formula & space group & case & functional & remark & average electron effective mass [m_e] & experiment \\
\hline
K5NaTe3 & P-62m & - & PBE & - & 0.24 & - \\
ZrSn3S8 & - & sheet, +2.4% biaxial strain in its plane & rSCAN & - & 0.41 & - \\
AlIn5P6 & Cm & uniaxial strain ε = -1.5% along [001] & RPBE & - & 0.09 & - \\
C2SiTi & P6_3mc & -4.5% axial strain along [1-100] at fixed cross-section & PBE & - & 0.38 & - \\
GaInO3 & R3c & - & optB88-vdW & - & 0.17 & - \\
InO8Si2V & I-4m2 & - & vdW-DF-C09 & - & 1.95 & - \\
Sr3HfTiO7 & I4mm & -1% biaxial strain in the (110) plane & r2SCAN & - & 0.71 & - \\
Mg3STe2 & P-3m1 & - & WC & - & 0.25 & - \\
ordered Si0.25Ge0.75O2 & C2/m & - & rev-vdW-DF2 & - & 0.26 & - \\
BaHf2O6Sn & P4/mmm & at a pressure of 10 GPa & GLLB-SC & - & 0.76 & - \\
silicon dioxide (SiO2) & P6_222 & -4.5% axial strain along [1-100] at fixed cross-section & PBE & - & 0.65 & SiO2 (amorphous): electron mass = 0.5 m_e (film, tunnelling effective mass, thermally grown thin oxide, Fowler-Nordheim tunnelling) \\
ordered Hf0.5Ti0.5O2 & Pmn2_1 & - & vdW-DF2 & - & 1.05 & - \\
ordered Ga0.2Al0.8P & Imm2 & uniaxial strain ε = -0.5% along [010] & r2SCAN & doubtful & 0.33 & - \\
BaO6SrZr2 & Cmcm & +0.8% equibiaxial strain in (001) & mBJ & - & 0.71 & - \\
O8Si3Zr & P-4m2 & - & PBE & doubtful & 1.54 & - \\
ordered In0.75Ga0.25Se & P3m1 & - & PBEsol+D3(BJ) & doubtful: the gap is so narrow that the bands may be inverted & 0.06 & - \\
Al2AsGa2Sb3 & P-4m2 & - & PBE & - & 0.03 & - \\
GeSSe & C2 & ordered, space group C2 & GLLB-SC & - & 0.65 & - \\
α-titanium nitride bromide & Pmmn & - & r2SCAN+rVV10 & doubtful & 0.39 & - \\
LuO6Y3 & R3 & - & PBE & - & 0.48 & - \\
AlGaIn2O6 & R3 & -4.5% equibiaxial strain in (0001) & PBEsol & - & 0.26 & - \\
GeN4SnZn2 & Pc & - & PBE+D3 & - & 0.11 & - \\
SnZnSSe & P-6m2 & - & LDA & - & 0.76 & - \\
germanium carbide (GeC) & R-3m & at a pressure of 4.5 GPa & GFN1-xTB (tight binding) & doubtful: it relaxed to a cell whose proportions differ from the given one's by over 8% & 0.40 & - \\